DFT results

Task: estimate the r2SCAN+D3(BJ) result for 1T-SnSe₂ (shear strain of +3.6% between the [1-100] and [0001] directions).
Answer: mean NN distance 2.708 Å, shortest Sn–neighbor distance in the first coordination shell 2.708 Å and maximum distance from Sn to its first-shell neighbors 2.721 Å

Q: What does GGA-PBE give for orthorhombic calcium cadmium germanide (Ca₂CdGe) [No. 69] (+2% [001] uniaxial strain, lateral dimensions fixed)?
A: The mean NN distance is 3.198 Å, the shortest Ge–neighbor distance in the first coordination shell is 3.224 Å and the maximum distance from Ge to its first-shell neighbors is 3.337 Å.

Q: What does PBE+D3(BJ) give for GeC7 [P-6m2] (on the lattice of SiC7)?
A: The mean NN distance is 1.535 Å and the Ge-site bond length averaged over the 3 nearest neighbours is 1.535 Å.

Q: What does PBE+D3(BJ) give for tetragonal copper tin oxide (CuSnO₂) [No. 99] (with the lattice vectors of CdSnO₂)?
A: The mean NN distance is 2.073 Å and the Cu-site bond length averaged over the 4 nearest neighbours is 2.005 Å.